{"formula": "silicon monovacancy near the interface of HfSiO4 with the (001) face of silicon", "case": "8.6 Å into the Si from interface 1, the upper (001) face of Si against HfSiO4, at a site bonded to 4 Si", "xc": "TASK", "remark": "one site in one model; shallow levels aren't counted; the defect moves or rebonds away from this site", "thermodynamically stable charge state with the Fermi level at the Si valence band maximum [e]": 0.00, "equilibrium charge state at EF = EC in Si [e]": -2}
{"formula": "N on Si's site near the interface of nitrided SiO2 on Si(001)", "case": "7.6 Å into the Si from interface 1", "xc": "TASK", "remark": "one site in one model; shallow levels aren't counted", "thermodynamically stable charge state with the Fermi level at the Si valence band maximum [e]": 1, "equilibrium charge state at EF = EC in Si [e]": -1}
{"formula": "N-decorated regular Si-Si bond near the Si4O5N2/Si(001) interface", "case": "1.0 Å into the Si from interface 1", "xc": "HSE06 hybrid DFT", "remark": "one site in one model; shallow levels aren't counted", "thermodynamically stable charge state with the Fermi level at the Si valence band maximum [e]": 0.00, "equilibrium charge state at EF = EC in Si [e]": -1}